1. pristine p(2×2)-reconstructed Ge(100) with buckled dimers, Si atom (in C4H13N2Si; bonded to H and 2 N, and to Ge of the surface) of the adsorbed product of the step SiH(NMe2)3 → SiH(NMe2)2* + NMe2*, adsorption density 0.78 nm⁻²: r2SCAN+rVV10 (remark: the product may have lower forms) bond length Si-H 1.48 Å, shortest bond length Si-N 1.70 Å, longest bond length Si-N 1.89 Å, bond length Si-Ge (to the surface) 2.37 Å, height above the adsorbate-free surface's top heavy atom 1.8 Å
2. adsorbate-free Pd(111), Si atom (in SiH; bonded to H, and to 3 Pd of the surface) of the adsorbed product of the step SiH4 → SiH3* + H*, adsorption density 0.95 nm⁻²: r2SCAN+rVV10 (remark: the product may have lower forms) bond length Si-H 1.48 Å, shortest bond length Si-Pd (to the surface) 2.26 Å, longest bond length Si-Pd (to the surface) 2.32 Å, height above the adsorbate-free surface's top heavy atom 1.6 Å